With r2SCAN+rVV10, we obtain for Ir2PdSi2 (iridium palladium silicide) (P4/mbm, no. 127) an energy of formation of -0.57 eV per atom. Calculations on D022 trinickel aluminide with hybrid DFT (HSE06) yield an energy of formation of -0.35 eV per atom. Experimentally, Ni3Al (L1_2, Pm-3m) has a formation enthalpy of -37.5 kcal/mol, or -0.407 eV/atom. With hybrid DFT (HSE06), we obtain for La2Co2AlSi (lanthanum cobalt aluminum silicide) (P4mm, no. 99) an energy of formation of -0.41 eV per atom. Calculations on tantalum diarsenide (P6_422, no. 181) with DFT-LDA yield an energy of formation of -0.18 eV per atom. With PET-MAD-S 1.6 (machine-learned potential), we obtain for Na3Ag2AuC6 (sodium silver gold carbide) (C2/m, no. 12) an energy of formation of 0.26 eV per atom. Calculations on SrBa3S4 (Cmmm) with PBEsol+D3 yield an energy of formation of -2.37 eV per atom. Calculations on ScZrSnC (scandium zirconium tin carbide) (P-3m1, no. 164) with DFT (r2SCAN) yield an energy of formation of -0.88 eV per atom. With DFT (PBEsol), we obtain for Ca4As2BrI (R-3m) an energy of formation of -1.56 eV per atom. With r2SCAN+D3(BJ), we obtain for Cs2GeCl4Br2 (I4/mmm, no. 139) (remark: doubtful: it includes the strain energy of another functional's geometry) an energy of formation of -1.64 eV per atom. With DFT (PBEsol), we obtain for PbSiS2Se2 (C2) an energy of formation of -0.28 eV per atom. Calculations on LiScS2 (lithium scandium sulfide) (I4_1/amd, no. 141) with hybrid DFT (HSE06) yield an energy of formation of -1.94 eV per atom. Calculations on SrSiN2 (Cmce, no. 64) with hybrid DFT (HSE06) yield an energy of formation of -1.24 eV per atom.